Calculations on I41md NbAs(001) on Pnma SrGd2O4(001) with r²SCAN+rVV10 with HSE06 band edges (remark: this method failed a lab check: a barrier's change between two metals on one substrate; 4f levels left out) yield an electron barrier of 2.52 eV and a hole barrier of 2.57 eV.
With r2SCAN, we obtain for monoclinic CuP2O6 (copper metaphosphate) (C2/c) (300 K) a median lifetime (heat carriers along the worst direction) of 2.4 ps.
With r²SCAN+rVV10, we obtain for Au2Se3 (C2/c) a field gradient Vzz (Au) of 22.7 ×10²¹ V/m², a field gradient's asymmetry (Au) of 0.37, a quadrupole coupling size (Au) of 300 MHz and a highest NQR line (Au) of 153 MHz.
Calculations on monoclinic TaIr (P21/m) with r2SCAN yield a quadrupole coupling size (Ir) of 111 MHz and a highest NQR line (Ir) of 55.8 MHz.
Calculations on rhombohedral Rb2K2HgSb2 (R-3m) with r²SCAN+rVV10 yield a field gradient Vzz (Hg) of -65.9 ×10²¹ V/m², a field gradient's asymmetry (Hg) of 0.00, a quadrupole coupling size (Hg) of 617 MHz and a highest NQR line (Hg) of 308 MHz.
Calculations on 2-manganese tetraphosphide with HSE06 + SOC yield a undoped Seebeck coefficient (best conducting, 900 K) of -410 μV/K, a undoped Seebeck coefficient (second, 900 K) of -411 μV/K and a undoped Seebeck coefficient (third, 900 K) of 425 μV/K.
Calculations on monoclinic K3SrAc2O6 (C2/m) with HSE06 yield a calculated band gap of 0.18 eV.
With r2SCAN, we obtain for a neutral Zn vacancy in AgZnF3 (R-3) (Zn-rich) (remark: ends as Ag on Zn's site beside a vacancy of Ag) a defect formation energy of 5.26 eV.
Calculations on monoclinic Ag3IrBr7 (Cm) with r²SCAN+rVV10 yield a field gradient Vzz (Ir) of 8.42 ×10²¹ V/m², a field gradient's asymmetry (Ir) of 0.04, a quadrupole coupling size (Ir) of 166 MHz and a highest NQR line (Ir) of 83.1 MHz.
Calculations on iridium-193 Mössbauer spectra of triclinic Co2Ni5Ir2 (P-1) with r2SCAN yield a quadrupole splitting (Ir) of 0.27 mm/s, a field gradient Vzz (Ir) of 1.71 ×10²¹ V/m² and a field gradient's asymmetry (Ir) of 0.32.
With r2SCAN, we obtain for tetragonal CaLa3Zn2 (P4/mmm) a quadrupole coupling size (Zn) of 1.20 MHz and a highest NQR line (Zn) of 0.361 MHz.
Calculations on monoclinic Rb8I4Br3 (C2/m) with r²SCAN+rVV10 yield an electron density of states mass of 0.80 m_e, an effective density of conduction states at 300 K of 1.8e+19 per cm³, a distance to the next conduction band of its spin of 0.91 eV, a hole mass of 3.7 m_e, a hole density of states mass of 3.7 m_e and an effective density of valence states at 300 K of 1.8e+20 per cm³.
With r²SCAN with HSE06 band edges, we obtain for Al_Ti in monoclinic La2Ti2SiO9 (C2/m) (4g (0, 0.24, 0), in the defect's most favourable growth limit) a formation energy with Fermi level in mid gap of 0.18 eV.
With r²SCAN+U+rVV10 shifted to the HSE06 gap, we obtain for triclinic Co(CO3)(O2) (P1) a refractive index at long wavelengths of 1.71, an electronic permittivity of 2.95, a refractive index at 589 nm of 1.77, a birefringence at long wavelengths of 0.302, a birefringence at 589 nm of 0.348 and a Abbe number of 13.
Calculations on Ti2AlC MAX phase (P63/mmc) with r²SCAN0 yield an energy of formation of -0.83 eV/atom.
Calculations on monoclinic MnSbSe4 (P2/m) with r²SCAN + SOC yield an orbital moments (spins along [0.61 0 1], Mn) of 0.025 μB and an orbital moments (spins along [2 0 −1], Mn) of 0.036 μB.
With r²SCAN with HSE06 band edges, we obtain for Mn_Cu in monoclinic ordered CuGa0.5Al0.5SeS (C2) (Wyckoff position 2a at (0, 0, 0), chemical potentials most favourable to the defect) a formation energy with Fermi level at valence band top (charge +1) of -0.60 eV and a formation energy with Fermi level at valence band top (charge 0) of 1.53 eV.
With r²SCAN+U shifted to the HSE06 gap, we obtain for triclinic Sr2Fe2(PO4)3F2 (P-1) a direct absorption at 589 nm of 5.4 per μm.
With r2SCAN, we obtain for Sc6Fe2In (Immm) a Curie temperature of 385 K, a mean field temperature of 764 K, a Curie Weiss temperature of 759 K and a magnon bandwidth of 359 meV.
Calculations on p-type carriers in tetragonal CaCu2O4 (I41/a) with HSE06 + SOC (remark: The holes are so heavy that they may hop rather than move in bands, which the calculation assumes) yield a Seebeck coefficient at 600 K (doping 1e+18 per cm³) of 867 μV/K, a Seebeck coefficient at 600 K (doping 1e+19 per cm³) of 668 μV/K, a Seebeck coefficient at 600 K (doping 1e+20 per cm³) of 470 μV/K and a Seebeck coefficient at 600 K (doping 1e+21 per cm³) of 270 μV/K.
Calculations on Mn(SCN)2 (C2/m) with r²SCAN + SOC yield an orbital moments (spins along [−0.45 0 1], Mn) of 0.004 μB and an orbital moments (spins along b, Mn) of 0.001 μB.
Calculations on Si_Ga in monoclinic ordered CuGaTe1.5S0.5 (C2) with DD-RSH-CAM yield a transition level above valence band (+1/0) of 1.55 eV, a transition level below conduction band (+1/0) of 0.26 eV, a transition level above valence band (0/-1) of 1.55 eV and a transition level below conduction band (0/-1) of 0.26 eV.
Calculations on the 197Au Mössbauer spectrum of FePd2Au (P4/mmm) with r2SCAN yield a quadrupole splitting (Au) of -1.00 mm/s, a field gradient Vzz (Au) of -9.35 ×10²¹ V/m² and a field gradient's asymmetry (Au) of 0.17.
With r²SCAN+rVV10, we obtain for hexagonal GdNHBr (P63mc) a rms displacement along one axis at 0 K (Gd) of 0.035 Å, a rms displacement along one axis at 0 K (N) of 0.059 Å, a rms displacement along one axis at 0 K (H) of 0.147 Å and a rms displacement along one axis at 0 K (Br) of 0.046 Å.
Calculations on W_i in rhombohedral La6WO12 (R-3) with r²SCAN with HSE06 band edges (remark: further charges may be stable) yield a transition level above valence band (+3/+2) of 3.31 eV, a transition level below conduction band (+3/+2) of 1.26 eV, a transition level above valence band (+2/+1) of 3.42 eV, a transition level below conduction band (+2/+1) of 1.15 eV, a transition level above valence band (+1/0) of 4.04 eV and a transition level below conduction band (+1/0) of 0.53 eV.
Calculations on KH2PO4 (Fdd2) (at 300 K) with r2SCAN yield a four phonon percent of heat carrying phonons scattering of 11.
With r²SCAN+rVV10, we obtain for tetragonal AgCuZnGeTe4 (I-4) a rms displacement along one axis at 298 K (Ag) of 0.157 Å, a rms displacement along one axis at 298 K (Cu) of 0.136 Å, a rms displacement along one axis at 298 K (Zn) of 0.132 Å, a rms displacement along one axis at 298 K (Ge) of 0.107 Å and a rms displacement along one axis at 298 K (Te) of 0.115 Å.
Calculations on P4/nmm TmOI(001) on Fm-3m PbSe(100) with r²SCAN+rVV10 with HSE06 band edges (remark: 4f levels left out; this method missed its lab check) yield a conduction offset (film less substrate) of 1.56 eV.
With r²SCAN+U, we obtain for monoclinic Cd2AuPuO6 (C2/m) a field gradient Vzz (Au) of 13.5 ×10²¹ V/m², a field gradient's asymmetry (Au) of 0.33, a quadrupole coupling size (Au) of 178 MHz and a highest NQR line (Au) of 90.6 MHz.
Calculations on triclinic C6H5ClN2O2 (P-1) with r²SCAN+rVV10 shifted to the HSE06 gap yield a Abbe number of 5.2.
With r2SCAN, we obtain for Tm5Pt3 (P63/mcm) a field gradient Vzz (Pt) of 7.23 ×10²¹ V/m² and a field gradient's asymmetry (Pt) of 0.76.
With r²SCAN+rVV10 with HSE06 band edges, we obtain for CdZnTe2(100) [P-4m2] [zincblende (110)] deposited on BiOF(001) [P4/nmm] (remark: this method missed its lab check) a conduction offset (film less substrate) of 0.23 eV.